Simulation summary

Q: What does DFT-r2SCAN give for SSbTa<sub>4</sub> [P4mm, tetragonal]?
A: The magnetization M is 0.00 μB/atom.

Task: estimate the DFT-r2SCAN result for BaCaEr6Co14Si14 [Pmma].
Answer: density 7.11 g/cm³, energy relative to competing phases 7 meV atom⁻¹ and density of states at the Fermi energy 0.40 per eV per atom

Task: estimate the DFT-HSE06 result for BaIn<sub>4</sub>O<sub>7</sub> [C2/c, monoclinic].
Answer: computed lowest direct bandgap 3.06 eV and computed E<sub>gap</sub> with SO coupling 3.06 eV

Q: What does DFT-HSE06 give for Ba<sub>4</sub>Be<sub>3</sub>N<sub>2</sub>O<sub>6</sub>Si [Pmna, orthorhombic]?
A: The computed bandgap is 4.26 eV.

Task: estimate the DD-r²SCANH with spin-orbit coupling result for ZnAl2Te4 [P-421m].
Answer: computed bandgap 2.43 eV

Q: What does DFT-r2SCAN give for Cu<sub>2</sub>O<sub>5</sub>PdPt<sub>2</sub> [Cccm, orthorhombic]?
A: The maximum local magnetic moment is 0.58 Bohr magnetons, the net magnetization is 0.00 T and the energetic preference for ferromagnetism over the lowest-lying alternative ordering is -42.9 meV per magnetic atom.

Task: estimate the DFT-r2SCAN result for Al<sub>2</sub>C<sub>3</sub>Ta<sub>4</sub> (01-13) [P-3m1, trigonal].
Answer: work function Φ 3.85 eV

Q: What does r²SCAN+rVV10 give for ReMo8S15 [Cm]?
A: The density is 5.64 g/cm³, the energy relative to competing phases is 179 meV atom⁻¹ and the cohesive energy per atom is 5.01 eV/atom.

Task: estimate the DFT-r2SCAN result for FeMnO<sub>4</sub>Y [P2/m, monoclinic].
Answer: mean atomic volume 12.7 A^3/atom

Q: What does DFT-HSE06 give for Co<sub>3</sub>Mg<sub>17</sub>O<sub>20</sub> [I4/m, tetragonal]?
A: The maximum local magnetic moment is 2.62 Bohr magnetons, the net magnetization is 0.00 T and the energetic preference for ferromagnetism over the lowest-lying alternative ordering is -8 meV per magnetic atom.

Task: estimate the DFT-r2SCAN result for Fe<sub>14</sub>GaMn (001) [Cmmm, orthorhombic].
Answer: meta-GGA (r2SCAN) adsorption energy for *O -1.22 eV

Task: estimate the r²SCAN, of the electrons alone, at long wavelengths result for LuN<sub>3</sub>W [C2/c, monoclinic].
Answer: optical index n 2.629 and refractive index anisotropy (Δn) 0.237

Task: estimate the DFT-r2SCAN result for AlCd<sub>4</sub>InMg<sub>10</sub>Se<sub>16</sub>Tl<sub>2</sub> [Pm, monoclinic].
Answer: shear elastic modulus 17 GPa and modulus of elasticity 46 GPa

Task: estimate the DFT-r2SCAN result for MoTe [P6<sub>3</sub>/m, hexagonal].
Answer: mean atomic volume 43.8 A^3/atom

Q: What does OFR2 give for Hf<sub>2</sub>Lu<sub>5</sub>MgN<sub>8</sub> [C2/m, monoclinic]?
A: The density is 11.53 g/cm³ and the density of states at the Fermi energy is 0.10 per eV per atom.

Q: What does G₀W₀@r²SCAN give for IrTaO4 [I41md] (start: r²SCAN)?
A: The lowest direct E<sub>g</sub>^QP (G0W0 from r2SCAN) is 2.30 eV and the smallest vertical gap minus band gap by single-shot GW on r2SCAN orbitals is 0.00 eV.